DFT results

La4NiAu (P2_1/m) by r²SCAN → DOS at EF with SOC 0.89 per eV per atom
CaLaNi6Pd2B2 (P6/mmm) by r²SCAN → average volume of calcium atoms by Bader partitioning 11.9 Å^3, average volume of lanthanum atoms by Bader partitioning 20.0 Å^3, average volume of nickel atoms by Bader partitioning 13.0 Å^3, average volume of palladium atoms by Bader partitioning 17.4 Å^3, average volume of boron atoms by Bader partitioning 7.9 Å^3